Simulation summary

When the recoil ejection of Si(SiH)F2 from the surface of HF-treated Si(111) (starting termination of one H per top Si, uptake of 1.7 HF per nm²) (24.88 eV of recoil energy imparted along the outward normal to the entire Si(SiH)F₂ moiety, attached via 3 Si–Si bonds with its Si lying 2.98 Å beneath the topmost atom, 1.15 nm² simulation cell, 0 K, single run) is calculated with r²SCAN molecular dynamics, the rise of the Si(SiH)F2 (at 63.56 fs) is 3.50 Å and the rise of the Si(SiH)F2 (at 74.91 fs) is 4.03 Å.